PBE run on orthorhombic SnCs₂Br₃I₃ (space group #42) (remark: doubtful) finished: reciprocal of the direction-averaged inverse hole effective mass = 0.883 m_e
PBEsol run on rhombohedral Ge₅Si₉ (space group #160), V_{Ge}× defect (site 5 of 5), 42 atoms per supercell finished: average nearest-neighbor outward relaxation at the defect site = -0.429 angstrom, largest atomic shift in the host crystal = 0.498 angstrom